DFT results

1. ordered MoS1.5Se0.5, 2D sheet: HSE06 (remark: doubtful) electron affinity 4.25 eV
2. indium(II) selenide, 2D sheet: PBE+D3(BJ) electron affinity 4.50 eV
3. Pt3TeS2Se3, sheet, -2% biaxial strain in its plane: rSCAN electron affinity 4.35 eV
4. ordered GaTe0.5Se0.5, 2D sheet, uniaxial Δa/a0 = +2%, with a the shortest lattice vector: HSE06@PBE (remark: doubtful) electron affinity 4.24 eV
5. TiBr2, sheet, -1.2% uniaxial strain along a shortest lattice vector: PBEsol electron affinity 4.01 eV
6. HfSn3S8, 2D sheet: LDA electron affinity 6.14 eV
7. Sn2Ge2Se5S3, sheet, +1.2% biaxial strain in its plane: PBE (remark: doubtful) electron affinity 5.44 eV
8. GeBi2Te4, sheet, +1% uniaxial strain in its plane, at right angles to a shortest lattice vector, other dimensions held: PBE (remark: doubtful) electron affinity 4.38 eV
9. BN, sheet: RPBE electron affinity 1.17 eV
10. Bi2Te3, sheet: rev-vdW-DF2 electron affinity 4.58 eV
11. ZrPtSe4, 2D sheet: HSE06@PBE electron affinity 4.64 eV
12. BiScS3, 2D sheet: PBE+D3(BJ) electron affinity 4.38 eV
13. ordered SnS0.5Te0.5, 2D sheet, in-plane strain: +2%, biaxial: PBEsol electron affinity 3.66 eV
14. Pt3SeS5, 2D sheet: PBE (remark: doubtful) electron affinity 4.65 eV
15. GeSe, sheet, -2% uniaxial strain in its plane, at right angles to a shortest lattice vector: HSE06 electron affinity 3.23 eV
16. ScGe2SbS5, 2D sheet: PBEsol (remark: doubtful) electron affinity 5.65 eV
17. Pb2SSe, sheet: PBEsol (remark: doubtful) electron affinity 3.06 eV
18. CdSn5O6, 2D sheet, with the lattice vectors of MgSn5O6: HSE06@PBE (remark: doubtful) electron affinity 3.28 eV
19. BiSbTe3, sheet, +3% biaxial strain in its plane: PBEsol electron affinity 4.85 eV
20. lead(II) selenite, 2D sheet, in-plane strain: +3%, biaxial: PBEsol electron affinity 2.44 eV
21. AgInI2, sheet, -0.8% uniaxial strain along a shortest lattice vector: HSE06@PBE electron affinity 3.19 eV
22. ZrS2, sheet, +1.5% uniaxial strain along a shortest lattice vector, other dimensions held: WC electron affinity 5.32 eV
23. Ga6TeSe2S3, sheet, -1.6% uniaxial strain along a shortest lattice vector: PBEsol (remark: doubtful) electron affinity 4.08 eV
24. H4MgCdO4, sheet: PBEsol electron affinity 1.58 eV
25. AgBiPCl, 2D sheet: HSEsol (remark: doubtful) electron affinity 3.50 eV
26. ZrSSe, 2D sheet, in-plane strain: +0.5%, biaxial: HSE06@PBE (remark: doubtful) electron affinity 4.70 eV
27. CoCl2, sheet, +3.6% biaxial strain in its plane: PBE electron affinity 5.98 eV
28. AsSc3SeTe5, sheet: r²SCAN electron affinity 4.76 eV
29. BiSbSTe2, 2D sheet: revPBE+D3(BJ) (remark: doubtful) electron affinity 3.77 eV
30. arsenic(III) telluride, 2D sheet: HSE06@PBE electron affinity 3.40 eV
31. Ga6Te3Se2S, 2D sheet, uniaxial Δa/a0 = +6%, with a the shortest lattice vector: PBE (remark: doubtful) electron affinity 4.74 eV
32. aurous chloride, 2D sheet, in-plane strain: -1%, biaxial: HSE06 electron affinity 3.15 eV